crystal & system & theory & remark & classical capture barrier from the configuration-coordinate curves (electron capture at charge -1) [eV] \\
\hline
monoclinic gallium(III) oxide & V_{Ga}-F_{O} associate, on the Ga site with 4 O neighbours at a mean 1.84 Å and the O site with 3 Ga neighbours at a mean 1.91 Å, net spin 1 μB at charge -1 and 0 μB at charge -2, in a metastable form at charge -1 & DFT-r2SCAN & such barriers missed their lab check, and real ones can be far lower & 0.26 \\